First-principles data

| Compound | System | Theory | Remark | Initial-state Zn 1s core-level binding energy shift relative to the Zn average in the defect-free film [eV] | Initial-state contribution to the Zn 1s binding energy shift, referenced to the same atom with no defect present [eV] |
|---|---|---|---|---|---|
| InGaZnO4 quenched into the amorphous state at 3 K ps⁻¹ | Zn atom (bonded to 4 O; to 5 O without the defect; 2.46 Å from the defect) at an O vacancy holding two H (charge 0; as two H on metals; the missing O was bonded to 1 In, 1 Ga and 2 Zn; nearest metals Ga at 1.9 Å, Zn at 2.2 Å, In at 2.4 Å, Zn at 2.5 Å and Ga at 3.5 Å) | r2SCAN | not checked against measurements; a learned potential made the glass; with the core hole its sign may differ | 0.17 | 0.32 |